DFT results

Q: What does DFT-PBEsol give for a (001)-oriented film of MgZrSn (about 8 Å thick (on the ordered crystal's own axes))?
A: The calculated band gap is 0.00 eV.

Q: What does BEEF-vdW give for a two-dimensional crystal of VSnPt2Se8 [No. 12] (1 layer)?
A: The magnetic moment is 0.08 μB per atom.

Task: estimate the BEEF-vdW result for SrRh6GeAs3 [No. 187].
Answer: density of states within about 0.4 eV of the Fermi energy 0.472 states/eV per atom

Task: estimate the DFT (r2SCAN) result for a (100) slab of ScZrTiAl [No. 129] (10.4 Å film).
Answer: density of states within about 0.2 eV of the Fermi energy 1.191 states/eV per atom

Task: estimate the DFT (LDA) result for the (100) surface of ZrNiSi [Imm2] (5.9 Å film).
Answer: density of states within about 0.2 eV of the Fermi energy 0.791 states/eV per atom

Task: estimate the hybrid DFT (HSE06) result for a (0001) slab of MoPt3Ni3 [No. 176] (8.6 Å film).
Answer: calculated band gap 0.00 eV

Q: What does optB86b-vdW give for a (010) slab of ScZr4In [No. 65] (21.2 Å film)?
A: The work function is 4.12 eV.

Q: What does HISS give for a neutral Ti vacancy (next to 6 Si, 2 Ti and 4 W) in W2TiMoSi4 [Pmm2] (32-atom cell)?
A: The density of states within about 0.4 eV of the Fermi energy is 0.251 states/eV per atom.